DFT results

* Mo(CH2CHCHCH) adsorbed on Mo(110): rev-vdW-DF2 Bader charge on the adsorbate (net) -1.49 e, adsorbate-induced work function change, one adsorbate per 1.12 nm² -0.73 eV, top harmonic vibrational frequency of the adsorbed species 2949 1/cm
* one Cu atom on free-standing graphene with a four-atom hole (one C and its three neighbours): r2SCAN+rVV10 (remark: this method missed its lab check) −ΔE_ads at the most stable site, relative to the free atom 2.75 eV, energy of the Cu atom at its global minimum site, bulk Cu as reference 1.38 eV, energy relative to an adatom on the pristine sheet at its deepest site -2.13 eV
* the gas-phase reaction Mo(OEt)6 → MoH(OEt)5 + MeCHO: transition-state theory on PBE0-D3(BJ) (remark: not checked against measurements) base-10 logarithm of the high-pressure limiting rate constant (in s⁻¹) at 200 °C -7.2, base-10 logarithm of the high-pressure limiting rate constant (in s⁻¹) at 300 °C -3.6, base-10 logarithm of the high-pressure limiting rate constant (in s⁻¹) at 400 °C -1.0
* alpha-cristobalite SiO₂ (101) surface carrying 4.9 × 10¹⁴ single silanols/cm², band of the antisymmetric C-H stretch of CH3 bonded to N (the lower in wavenumber of 2 such; 3 modes per cell) at the reacting site after the step O-Hf(C5H5)(NMe2)2* → O-HfH(C5H5)(NMe2)* + MeN=CH2 (earlier: HfCp(NMe2)3 binds at O-H and loses NMe2 as HNMe2), 1.6 nm² cell: r2SCAN+rVV10 (remark: such values missed their lab check in r2SCAN+rVV10; the product may have lower forms) minimum harmonic wavenumber among the band's modes 3003 1/cm, harmonic frequency ω of the band's highest-frequency mode 3044 1/cm
* F-adsorbed γ-TiAl(110), Al-terminated, 1.37 nm² cell: rev-vdW-DF2 (remark: the surface itself rearranges; lies above a mixture of thinner and denser layers in rev-vdW-DF2) Φ at 6.6 adsorbates per nm² 4.82 eV, average QTAIM (Bader) charge per adsorbate at 6.6 nm⁻² -0.93 e, Φ at 8.8 adsorbates per nm² 4.75 eV, average QTAIM (Bader) charge per adsorbate at 8.8 nm⁻² -0.92 e, Φ at 13.1 adsorbates per nm² 4.66 eV, average QTAIM (Bader) charge per adsorbate at 13.1 nm⁻² -0.92 e
* SiC [P63mc], cleavage on the (01-12) plane, 4H polytype, a cut that shares one atomic plane's atoms between the two sides, with C outermost on both sides: r²SCAN (remark: this cut was chosen for its relaxed work, and a flat one may break fewer bonds; on a k-mesh that may miss the band edges) computed band gap at a rigid opening of 1.05 Å 0.00 eV, computed band gap at a rigid opening of 1.4 Å 0.00 eV, computed band gap at a rigid opening of 1.9 Å 0.29 eV, computed band gap at a rigid opening of 2.6 Å 0.23 eV, computed band gap at a rigid opening of 3.6 Å 0.16 eV
* gas-phase reaction CH3CH(CH3)CHC(CH3)CH3 → CH3CHCHC(CH3)CH3 + CH3: PBE0-D3(BJ) molar reaction enthalpy at 298 K 287.2 kJ/mol, ΔrS at 298 K, 1 bar 179 J/(mol K)
* gas-phase fragmentation of HfCl₄(OH₂)⁺ to Cl⁺ and neutral HfCl₃(OH₂): ωB97M-V//ωB97X-D3(BJ) (remark: not checked against measurements) D(0 K) 7.93 eV